Computed values

HSE06 gives the zinc–lithium complex (Zn_Ga–Li_i) in beta-Ga2O3 (charge +2, spin 1, on the Ga site with 4 O at a mean 1.84 Å, about Cs symmetry, nucleus: O with 1 Li at 1.89 Å and 2 Ga at 1.89 to 2.02 Å, with the most spin, mean of 2 alike) a principal ¹⁷O hyperfine value (smallest in size) of 23.1 MHz, a principal ¹⁷O hyperfine value (middle in size) of 23.8 MHz, a principal ¹⁷O hyperfine value (largest in size) of -156 MHz and a core-polarization part of the isotropic ¹⁷O hyperfine coupling of 51.0 MHz.
HSE06 predicts that a platinum-for-aluminum substitution (Pt_Al) in corundum (Al2O3) (charge 0, spin 1/2, about C1 symmetry, nucleus: O with 3 Al at 1.80 to 1.92 Å and 1 Pt at 2.14 Å, 2.14 Å from the atom with the most spin) has a principal ¹⁷O hyperfine value (smallest in size) of -76.2 MHz, a principal ¹⁷O hyperfine value (middle in size) of -76.3 MHz, a principal ¹⁷O hyperfine value (largest in size) of -150 MHz and a core-polarization part of the isotropic ¹⁷O hyperfine coupling of 19.1 MHz.
HSE06 predicts that S on O's site next to S on O's site in α-quartz SiO2 in P3221 (charge +1, spin 1/2, about C2 symmetry, nucleus: O with 2 Si at 1.59 to 1.63 Å, 3.17 Å from the atom with the most spin, mean of 2 alike) has a principal ¹⁷O hyperfine value (smallest in size) of 0.21 MHz, a principal ¹⁷O hyperfine value (middle in size) of 0.30 MHz, a principal ¹⁷O hyperfine value (largest in size) of -2.33 MHz and a core-polarization part of the isotropic ¹⁷O hyperfine coupling of 0.58 MHz.
HSE06 predicts that the niobium–yttrium complex (Nb_Hf–Y_Hf) in monoclinic HfO2 (charge +1, spin 1/2, about C1 symmetry, nucleus: O with 2 Hf at 2.14 to 2.16 Å and 1 Y at 2.37 Å, with the most spin) has a principal ¹⁷O hyperfine value (smallest in size) of 74.7 MHz, a principal ¹⁷O hyperfine value (middle in size) of 75.2 MHz, a principal ¹⁷O hyperfine value (largest in size) of -282 MHz and a core-polarization part of the isotropic ¹⁷O hyperfine coupling of 101 MHz.
HSE06 predicts that the yttrium–vacancy complex (Y_La–V_O) in hexagonal La2O3 (charge +1, spin 1/2, on the O site with 6 La at a mean 2.73 Å, about Cs symmetry, nucleus: O with 1 Y at 2.26 Å and 3 La at 2.37 to 2.50 Å, 3.65 Å from the atom with the most spin, mean of 2 alike) has a principal ¹⁷O hyperfine value (smallest in size) of -4.02 MHz, a principal ¹⁷O hyperfine value (middle in size) of -4.06 MHz, a principal ¹⁷O hyperfine value (largest in size) of -8.96 MHz and a core-polarization part of the isotropic ¹⁷O hyperfine coupling of 1.03 MHz.
HSE06 predicts that the calcium–titanium complex (Ca_Zr–Ti_Zr) in baddeleyite (ZrO2) (charge -1, spin 1/2, about C1 symmetry, nucleus: O with 3 Zr at 2.16 to 2.20 Å and 1 O at 2.17 Å, with the most spin) (remark: this charge is never the stable one) has a principal ¹⁷O hyperfine value (smallest in size) of 24.7 MHz, a principal ¹⁷O hyperfine value (middle in size) of 25.5 MHz, a principal ¹⁷O hyperfine value (largest in size) of -256 MHz and a core-polarization part of the isotropic ¹⁷O hyperfine coupling of 80.8 MHz.
HSE06 gives a platinum-for-zinc substitution (Pt_Zn) in ZnO (charge -1, spin 1/2, about Cs symmetry, nucleus: O with 4 Zn at 1.94 to 1.99 Å, 3.18 Å from the atom with the most spin) a principal ¹⁷O hyperfine value (smallest in size) of -12.5 MHz, a principal ¹⁷O hyperfine value (middle in size) of -12.9 MHz, a principal ¹⁷O hyperfine value (largest in size) of -18.5 MHz and a core-polarization part of the isotropic ¹⁷O hyperfine coupling of 1.05 MHz.
HSE06 gives the boron–vacancy complex (B_Si–V_O) in zircon-type HfSiO4 (charge +2, spin 1/2, about Cs symmetry, nucleus: O with 1 Si at 1.63 Å and 2 Hf at 2.09 to 2.40 Å, 2.57 Å from the atom with the most spin, mean of 2 alike) a principal ¹⁷O hyperfine value (smallest in size) of -0.88 MHz, a principal ¹⁷O hyperfine value (middle in size) of -1.11 MHz, a principal ¹⁷O hyperfine value (largest in size) of -34.5 MHz and a core-polarization part of the isotropic ¹⁷O hyperfine coupling of 9.12 MHz.
HSE06 predicts that the aluminum–nitrogen complex (Al_Hf–N_O) in ordered Hf0.5Zr0.5O2 in #7 (polar orthorhombic phase, Hf and Zr in alternate (001) planes, charge -1, spin 1/2, on the O site with 2 Hf and 1 Zr at a mean 2.11 Å, about C1 symmetry, nucleus: O with 1 Hf at 2.02 Å and 2 Zr at 2.02 to 2.12 Å, 2.9 Å from the atom with the most spin) (remark: this charge is never the stable one) has a principal ¹⁷O hyperfine value (smallest in size) of -4.38 MHz, a principal ¹⁷O hyperfine value (middle in size) of -4.47 MHz, a principal ¹⁷O hyperfine value (largest in size) of -12.6 MHz and a core-polarization part of the isotropic ¹⁷O hyperfine coupling of 1.97 MHz.
HSE06 gives the fluorine–vacancy complex (F_O–V_Mg) in MgO (charge +1, spin 1, about Cs symmetry, nucleus: O with 5 Mg at 2.13 to 2.24 Å, 2.96 Å from the atom with the most spin) (remark: HSE06, which gave the structure, may spread the hole too far) a principal ¹⁷O hyperfine value (smallest in size) of 31.8 MHz, a principal ¹⁷O hyperfine value (middle in size) of 33.0 MHz, a principal ¹⁷O hyperfine value (largest in size) of -132 MHz and a core-polarization part of the isotropic ¹⁷O hyperfine coupling of 46.4 MHz.